Li$_4$Nb$_3$Mn$_3$Te$_2$O$_{16}$ in #8 by DFT-r2SCAN (remark: not the ground state; doubtful) => hole effective mass (harmonic mean over directions) 8.733 m_0